TiIrSi [Pnma, no. 62]
functional: DFT-r2SCAN
absorption of a small sphere in water (400 to 700 nm): 12 μm²/μm³
absorption of a small sphere in water (700 to 1350 nm): 3.4 μm²/μm³

cubic Ni3B7O13I boracite
functional: r2SCAN+U shifted to the HSE06 gap
onset of direct absorption at 10 per μm: 4.01 eV
direct absorption at 589 nm: 0.00 per μm
efficiency of an ideal solar cell 0.5 μm thick by direct absorption: 0.0 %